Computed values

rock salt Al0.83Sc0.17N with Y on 4.17% of the cation sites (stress-free, one quasi-random Al38Sc8Y2N48 cell) was studied in HSE06 on r2SCAN+rVV10 geometries (remark: this method missed its lab check), where its calculated electronic band gap (counting any defect levels) equals 3.0 eV.
Within r2SCAN+rVV10, a free-standing (011) slab of polar orthorhombic (Pca21) ZrO2 with 12 cation layers (polarization along c, per 38 Å² cell: 3 H2O on each side, 1 H⁺ removed from the positive side and added to the negative side) (remark: not checked against measurements) is found to have a d_avg(H2O–cation) for 1-coordinate H2O at the negative polar surface of 2.43 Å and a ⟨q_Bader⟩ for H2O coordinated by 1 cation on the negative polar face of 0.00 e.
Within LAK on r2SCAN geometries, an In atom (bonded to 6 O; to 5 O without the defect; 2.82 Å from the defect) at interstitial H (charge -1; as a hydroxyl; nearest metals Zn at 2.4 Å, Zn at 2.4 Å, Zn at 2.5 Å, In at 2.8 Å and In at 2.9 Å) in a-InGaZnO (In:Ga:Zn = 3:1:2) (remark: such values missed their lab check, which had only other elements; a learned potential made the glass; metals trap two of the electrons, and in HSE06 such forms are almost never as stable as charge +1) is found to have a ¹¹⁵In NMR quadrupolar coupling parameter C_Q of 218 MHz.
P_{N} in wurtzite AlN (P6_3mc) (charge +3, spin 1/2, about C1 symmetry, nucleus: P with 1 N at 1.78 Å and 4 Al at 2.22 to 2.51 Å, part of the defect and with the most spin) was studied in PBEsol on HSE06 geometries (remark: a lower, rearranged state exists; the isotropic part lacks core polarization; in a test radical the isotropic part was over 25% off the all-electron value), where its isotropic ³¹P hyperfine coupling constant equals 80.3 MHz and its dipolar ³¹P hyperfine coupling T (A∥ = A_iso + 2T) equals 187 MHz.
Within PBEsol, an interstitial O atom in a stack of amorphous SiO2 between two W(110) electrodes, with 1.8 excess O atoms per nm² (distance to the outermost electrode plane 2.0 Å, interface 2, sheet density 8.8×10¹³ cm⁻²) (remark: one site in one model; not checked against measurements) is found to have an E_f(EF,electrode) relative to molecular O2 of -3.87 eV.
Within LAK on r2SCAN geometries, an O atom (bonded to 1 In, 1 Ga and 2 Zn; 3.32 Å from the defect) at interstitial H (charge +1; as a hydroxyl; nearest metals Zn at 2.5 Å, Zn at 2.6 Å, In at 2.7 Å, In at 2.8 Å and Ga at 2.9 Å) in a-InGaZnO (In:Ga:Zn = 1:1:2) (remark: such values missed their lab check; a learned potential made the glass; includes a lasting rearrangement of the glass) is found to have a ¹⁷O C_Q of -2.82 MHz.
Within PBEsol + dilute-defect thermodynamics, Al3Ti (I4/mmm) (0.2 at.% excess Ti, D022 structure) (remark: the same calculation in r2SCAN missed its lab check on diffusion in compounds) is found to have an effective activation energy for Ti interstitial-mediated diffusion in the basal plane at 300 °C (formation + migration) of 4.29 eV.
Within rev-vdW-DF2, the Ti(CH3C(CH3)O) adspecies on (100)-oriented TiN ending in a mixed N/Ti layer is found to have a C–O bond length in the adsorbate of 1.44 Å.